Simulation summary

| formula | symmetry | system | method | result |
|---|---|---|---|---|
| (110) NaCl-type barium polonide surface | - | 5.0 Å film | SCAN+rVV10 | computed bandgap 2.42 eV |
| BaAu2In | R-3m | - | r2SCAN meta-GGA | lattice parameter along the a axis 4.791 Å; c-axis lattice parameter 16.81 Å |